Simulation summary

compound & space group & system & method & remark & result \\
\hline
Ge4Se9 & Pca21 & O on Se's site, site 4a at 0.15 0.3 0.09, in the growth that favours it most & r2SCAN+rVV10 with HSE06 band edges & further charges may be stable & ΔE$_{f}$(q = +2) with the Fermi energy at the VBM 1.23 eV; ΔE$_{f}$(q = 0) with the Fermi energy at the VBM 0.64 eV; ΔE$_{f}$(q = -2) with the Fermi energy at the VBM 5.05 eV \\
Cd2Ge2As3P & C2 & O on P's site, in the growth that favours it most & r2SCAN+rVV10 with HSE06 band edges & - & ΔE$_{f}$(q = +1) with the Fermi energy at the VBM 1.47 eV; ΔE$_{f}$(q = 0) with the Fermi energy at the VBM 2.19 eV; ΔE$_{f}$(q = -1) with the Fermi energy at the VBM 2.49 eV \\